Computed values

Compound, Space group, System, Method, Remark, Result
ZnHgSnGeP4, "I-4, tetragonal", -, PET-OMat-S (machine-learned potential), -, elastic stiffness coefficient c44 47.47 GPa; highest Gamma-point phonon wavenumber of the calculated cell 357.9 cm-1; mixing enthalpy with respect to I-4 Hg2SnGeP4 and I-4 Zn2SnGeP4 0.067 meV per atom; isotropic Poisson ratio (VRH) 0.262; longitudinal acoustic velocity (polycrystalline average) 4.629 km/s; vt (polycrystal) 2.631 km/s
Fr2MoCuI6, "Fm-3m, cubic", under 1 GPa pressure, r²SCAN+rVV10, not the ground state, max. atomic spin moment ms 2.540 μB
ordered Hg0.25Zn0.75Te, "R3m, rhombohedral", -, TASK, -, calculated minimum direct band gap 1.304 eV
BaSrHf2O6, "R3, rhombohedral", "[0001], [11-20] shear strain component = +1.5%", r2SCAN meta-GGA, -, average nearest-neighbor distance 2.148 Å; min. Sr–1NN distance 2.444 Å; longest Sr bond length in the first coordination shell 2.631 Å